{"compound": "Co2GaIr", "space_group": "#216", "method": "r2SCAN", "a-axis lattice constant [angstrom]": 5.855, "mass density [g/cm^3]": 12.57, "mean NN distance [angstrom]": 2.535, "shortest interatomic distance [angstrom]": 2.535}
{"compound": "Ge3Pt6Si", "space_group": "#12", "system": "gold on the platinum site (next to 3 Ge, 5 Pt and 2 Si), 1 in 18", "method": "r2SCAN", "a-axis lattice constant [angstrom]": 12.40, "b-axis length [angstrom]": 3.373, "c [angstrom]": 7.629, "average distance from the dopant site to its 10 nearest neighbors [angstrom]": 2.771, "ΔV/V (per-atom volumes) [%]": 0.784}
{"compound": "chalcopyrite CuInSe2", "space_group": "I-42d", "system": "As substituting for In, 10% As", "method": "r2SCAN", "a-axis lattice constant [angstrom]": 5.808, "c [angstrom]": 11.65, "average distance from the dopant site to its 4 nearest neighbors [angstrom]": 2.635, "ΔV/V (per-atom volumes) [%]": -0.020}
{"compound": "Ag3AsO4", "space_group": "#161", "system": "gold on the silver site, 1 in 12", "method": "PBEsol", "a-axis lattice constant [angstrom]": 8.833, "c [angstrom]": 10.30, "ΔV/V (per-atom volumes) [%]": 0.852}
{"compound": "Cu3PS2Se2", "space_group": "Pmn21", "system": "Sb substituting for Se (site 1 of 2), 1 in 8", "method": "r2SCAN", "a-axis lattice constant [angstrom]": 7.330, "b-axis length [angstrom]": 6.585, "c [angstrom]": 6.291, "average distance from the dopant site to its 4 nearest neighbors [angstrom]": 2.508, "ΔV/V (per-atom volumes) [%]": 1.469}
{"compound": "CoPt3Se8", "space_group": "#166", "system": "palladium on the platinum site, 8.33% Pd", "method": "r2SCAN+rVV10", "a-axis lattice constant [angstrom]": 7.305, "c [angstrom]": 16.61, "average distance from the dopant site to its 6 nearest neighbors [angstrom]": 2.504, "ΔV/V (per-atom volumes) [%]": 0.164}
{"compound": "Li3Na5", "space_group": "#229", "method": "r2SCAN", "a-axis lattice constant [angstrom]": 7.958}
{"compound": "Cr3Si-type Nb3Pt", "system": "calcium on the niobium site, 1 in 24", "method": "r2SCAN", "a-axis lattice constant [angstrom]": 5.190, "average distance from the dopant site to its 14 nearest neighbors [angstrom]": 3.062, "ΔV/V (per-atom volumes) [%]": 1.110}